Computed values

Calculations on the Al-doped a-Ti$_{0.33}$Si$_{0.67}$/Si contact (sample 2, dopant on Si site 1 in plane 2, with 4 Si neighbors) with a tunnelling model on r2SCAN (VASP, relaxed) yield a log10 of the contact resistivity in Ω cm² of -9.18.